Simulation summary

Q: What does r2SCAN give for Na$_4$CuPd$_3$O$_8$ (C2/m, monoclinic)?
A: The formation energy is -1.09 eV/atom.

Q: What does r2SCAN+rVV10 give for CsLiNpBr6 (P-31c)?
A: The formation energy is -1.76 eV/atom.

Q: What does r2SCAN+rVV10 give for RaMg$_2$Bi$_2$ (P$\bar{3}$m1, trigonal)?
A: The formation energy is -0.74 eV/atom.

Q: What does r2SCAN+U+rVV10 give for TlMoOI$_4$ (C2, monoclinic)?
A: The formation energy is -0.69 eV/atom.

Task: estimate the r2SCAN result for BaGeO$_3$ (P$\bar{6}$2m, hexagonal).
Answer: formation energy -2.42 eV/atom

Task: estimate the r2SCAN result for La$_2$Ag$_3$InAl$_4$ (P$\bar{4}$m2, tetragonal).
Answer: formation energy -0.43 eV/atom

Task: estimate the r2SCAN result for Lu4NiGa12 (Im-3m).
Answer: formation energy -0.54 eV/atom

Q: What does r2SCAN give for YbPdIn$_2$ (Cmcm, orthorhombic)?
A: The formation energy is -0.73 eV/atom.

Q: What does r2SCAN+rVV10 give for Ba$_3$Al$_3$As$_5$ (R$\bar{3}$c, rhombohedral)?
A: The formation energy is -1.09 eV/atom.

Task: estimate the r2SCAN result for La$_{15}$Y$_4$Sc (P4/mmm, tetragonal).
Answer: formation energy 0.01 eV/atom

Task: estimate the r2SCAN result for KPt$_3$O$_6$ (Cmmm, orthorhombic).
Answer: formation energy -0.80 eV/atom

Task: estimate the r2SCAN result for Ca$_5$Ag$_4$Zn (P4/mmm, tetragonal).
Answer: formation energy -0.26 eV/atom

Q: What does r2SCAN+U+rVV10 give for RbTl$_2$MnI$_6$ (P1, triclinic)?
A: The formation energy is -0.80 eV/atom.

Task: estimate the r2SCAN result for BaMg2AgGa (I4mm).
Answer: formation energy -0.28 eV/atom

Q: What does r2SCAN+rVV10 give for AuTeCl (P2$_1$/c, monoclinic)?
A: The formation energy is -0.39 eV/atom.

Task: estimate the r2SCAN result for Ba4Au3Al (Pmm2).
Answer: formation energy -0.62 eV/atom

Task: estimate the r2SCAN+rVV10 result for C$_5$H$_4$N$_4$O (P2$_1$/c, monoclinic).
Answer: formation energy 0.07 eV/atom

Q: What does r2SCAN give for Cs$_3$HgCd$_2$F$_9$ (P$\bar{3}$m1, trigonal)?
A: The formation energy is -2.55 eV/atom.

Task: estimate the r2SCAN result for NiRh$_2$IrAl$_4$ (R$\bar{3}$m, rhombohedral).
Answer: formation energy -0.97 eV/atom

Q: What does r2SCAN give for Pd$_2$Au$_3$Zn (P$\bar{1}$, triclinic)?
A: The formation energy is -0.22 eV/atom.

Q: What does r2SCAN+rVV10 give for Sr$_4$Pb$_3$SnTe$_8$ (R$\bar{3}$m, rhombohedral)?
A: The formation energy is -1.20 eV/atom.

Q: What does r2SCAN+rVV10 give for NaHfCl14 (P1)?
A: The formation energy is -0.98 eV/atom.

Task: estimate the r2SCAN+rVV10 result for Cs$_4$HgAs$_2$ (R$\bar{3}$m, rhombohedral).
Answer: formation energy -0.58 eV/atom

Task: estimate the r2SCAN result for AgCuSe$_3$ (C2/c, monoclinic).
Answer: formation energy -0.02 eV/atom

Q: What does r2SCAN+rVV10 give for Cs2CoAt4 (P21/m)?
A: The formation energy is -0.96 eV/atom.

Q: What does r2SCAN+rVV10 give for La8As3PS4 (R-3m)?
A: The formation energy is -2.18 eV/atom.

Q: What does r2SCAN give for ScHf$_5$C$_6$ (C2/m, monoclinic)?
A: The formation energy is -0.98 eV/atom.

Q: What does r2SCAN give for MnZn$_3$Ga (C2/c, monoclinic)?
A: The formation energy is -0.03 eV/atom.

Q: What does r2SCAN give for KSrVO$_4$ (Pnma, orthorhombic)?
A: The formation energy is -2.88 eV/atom.

Task: estimate the r2SCAN result for YCrGe$_3$ (P6$_3$/mmc, hexagonal).
Answer: formation energy -0.38 eV/atom

Task: estimate the r2SCAN result for Pd$_5$Cu (C2/m, monoclinic).
Answer: formation energy -0.03 eV/atom

Q: What does r2SCAN give for CuAlTeO$_6$ (P4$_2$nm, tetragonal)?
A: The formation energy is -1.57 eV/atom.